First-principles data

## clean (110) facet of W, Mo(C6H6)2 adsorbed on a full inhibitor layer of butanethiol (bound by BuSH → C4H9S* + ½ H2; 6.1 per nm²), less one molecule per cell,, lateral cell area: 1.48 nm²
transition-state theory on r²SCAN+rVV10 results
remark: not checked against measurements; a structure isn't fully relaxed; the reference layer relaxed to a lower form; with estimated vibrations
Arrhenius parameter Ea of molecular desorption at 250 °C: 0.42 eV
log10 A (s⁻¹), molecular desorption, 250 °C: 16.4
log10 of the molecular desorption rate constant in s⁻¹ at 150 °C: 11.5
log10 of the molecular desorption rate constant in s⁻¹ at 250 °C: 12.4
log10 of the molecular desorption rate constant in s⁻¹ at 350 °C: 13.1

## bare Cu(111), TiI4 adsorbed on a full inhibitor layer of butanethiol (bound by BuSH → C4H9S* + ½ H2; 6.1 per nm²), less one molecule per cell,, 1.48 nm² cell
transition-state theory on rev-vdW-DF2//r²SCAN+rVV10 results
remark: not checked against measurements; with estimated vibrations
Arrhenius parameter Ea of molecular desorption at 400 °C: 0.63 eV
log10 of the molecular desorption rate constant in s⁻¹ at 250 °C: 11.3
log10 of the molecular desorption rate constant in s⁻¹ at 400 °C: 12.7

## a-SiO₂ with a surface OH coverage of 4.1 per nm², HfCl4 adsorbed on a full inhibitor layer of (tert-butyl)(dimethylamino)dimethylsilane (bound by SiMe2(tBu)(NMe2) + H* → SiC6H15* + C2H7N; 2.1 per nm²), lateral cell area: 1.45 nm²
transition-state theory on r²SCAN+rVV10 results
remark: not checked against measurements; one patch of a glass that a learned potential made; the slab has a lower form; with estimated vibrations
Arrhenius parameter Ea of molecular desorption at 250 °C: 0.79 eV
log10 A (s⁻¹), molecular desorption, 250 °C: 17.7
log10 of the molecular desorption rate constant in s⁻¹ at 150 °C: 8.4
log10 of the molecular desorption rate constant in s⁻¹ at 250 °C: 10.2
log10 of the molecular desorption rate constant in s⁻¹ at 350 °C: 11.4

## clean TiN(100) surface, bis(cyclopentadienyl)nickel adsorbed on a full inhibitor layer of aniline (bound by aniline → C6H6N* + ½ H2; 4.5 per nm²), less one molecule per cell,, lateral cell area: 1.78 nm²
transition-state theory on rev-vdW-DF2//r²SCAN+rVV10 results
remark: not checked against measurements; with estimated vibrations
Arrhenius parameter Ea of molecular desorption at 250 °C: 0.50 eV
log10 of the molecular desorption rate constant in s⁻¹ at 150 °C: 10.8
log10 of the molecular desorption rate constant in s⁻¹ at 250 °C: 11.9
log10 of the molecular desorption rate constant in s⁻¹ at 350 °C: 12.7

## amorphous HfO2 with 6.7 OH per nm², SiCl4 adsorbed, 1.19 nm² cell
transition-state theory on rev-vdW-DF2//r²SCAN+rVV10 results
remark: not checked against measurements; one patch of a glass that a learned potential made
Arrhenius parameter Ea of molecular desorption at 250 °C: 1.04 eV
log10 of the molecular desorption rate constant in s⁻¹ at 150 °C: 5.8
log10 of the molecular desorption rate constant in s⁻¹ at 250 °C: 8.2
log10 of the molecular desorption rate constant in s⁻¹ at 350 °C: 9.8
log10 of the molecular desorption rate constant in s⁻¹ at 450 °C: 10.9

## NH₂/NH-terminated amorphous Si₃N₄ (4.3 NH₂/nm², 4.3 NH/nm²), tetrakis(dimethylamido)hafnium adsorbed on a full inhibitor layer of phenol (bound by phenol → C6H5O* + H*; 1.7 per nm²), less one molecule per cell,, lateral cell area: 1.16 nm²
transition-state theory on HSE06-D3(BJ)//r²SCAN+rVV10 results
remark: not checked against measurements; one patch of a glass that a learned potential made; the slab has a lower form; with estimated vibrations
Arrhenius parameter Ea of molecular desorption at 250 °C: 1.22 eV
log10 of the molecular desorption rate constant in s⁻¹ at 150 °C: 8.4
log10 of the molecular desorption rate constant in s⁻¹ at 250 °C: 11.2
log10 of the molecular desorption rate constant in s⁻¹ at 350 °C: 13.1

## clean (101̄0) facet of Ru, MoO2Cl2 adsorbed on a full inhibitor layer of (dimethylamino)trimethylsilane (bound by SiMe3(NMe2) → SiC5H14N* + ½ H2; 2.2 per nm²), less one molecule per cell,, lateral cell area: 0.92 nm²
transition-state theory on rev-vdW-DF2//r²SCAN+rVV10 results
remark: not checked against measurements; its electronic state is in doubt; r2SCAN+rVV10's magnetism here may be an artefact; with estimated vibrations
Arrhenius parameter Ea of molecular desorption at 400 °C: 3.53 eV
log10 of the molecular desorption rate constant in s⁻¹ at 250 °C: -16.7
log10 of the molecular desorption rate constant in s⁻¹ at 400 °C: -9.1
log10 of the molecular desorption rate constant in s⁻¹ at 550 °C: -4.3

## Mo(110) surface covered by half a monolayer of oxygen on triply coordinated sites in a (2×1) pattern, tricarbonyl(trimethylenemethane)ruthenium adsorbed on a full inhibitor layer of (dimethylamino)trimethylsilane (bound by SiMe3(NMe2) → SiC3H9* + C2H6N*; 1.1 per nm²), less one molecule per cell,, lateral cell area: 1.82 nm²
transition-state theory on optB88-vdW//r²SCAN+rVV10 results
remark: not checked against measurements; with estimated vibrations
Arrhenius parameter Ea of molecular desorption at 250 °C: 0.73 eV
log10 of the molecular desorption rate constant in s⁻¹ at 150 °C: 8.9
log10 of the molecular desorption rate constant in s⁻¹ at 250 °C: 10.5
log10 of the molecular desorption rate constant in s⁻¹ at 350 °C: 11.7

## amorphous WO₃ with 4.1 OH/nm² (native-oxide model for W) after O-H* + MoO₂Br₂ → O-MoO₂Br* + HBr, H2 adsorbed, lateral cell area: 1.46 nm²
transition-state theory on r²SCAN+rVV10 results
remark: not checked against measurements; one patch of a glass that a learned potential made
Arrhenius parameter Ea of molecular desorption at 250 °C: 0.01 eV
log10 A (s⁻¹), molecular desorption, 250 °C: 12.6
log10 of the molecular desorption rate constant in s⁻¹ at 150 °C: 12.4
log10 of the molecular desorption rate constant in s⁻¹ at 250 °C: 12.5
log10 of the molecular desorption rate constant in s⁻¹ at 350 °C: 12.5
log10 of the molecular desorption rate constant in s⁻¹ at 450 °C: 12.5

## bare amorphous Al2O3, bis(ethylcyclopentadienyl)ruthenium adsorbed on a full inhibitor layer of aniline (bound by aniline → C6H6N* + H*; 2.7 per nm²), 1.11 nm² cell
transition-state theory on optB88-vdW//r²SCAN+rVV10 results
remark: not checked against measurements; one patch of a glass that a learned potential made; with estimated vibrations
Arrhenius parameter Ea of molecular desorption at 250 °C: 1.54 eV
log10 of the molecular desorption rate constant in s⁻¹ at 150 °C: -0.1
log10 of the molecular desorption rate constant in s⁻¹ at 250 °C: 3.4
log10 of the molecular desorption rate constant in s⁻¹ at 350 °C: 5.8